Task: estimate the vdW-DF3-opt2 result for a neutral Cl monovacancy in ScHCl (R-3m, No. 166) (24-atom supercell, referenced to the pure elements) (remark: doubtful: it includes the strain energy of another functional's geometry).
Answer: defect formation energy 4.44 eV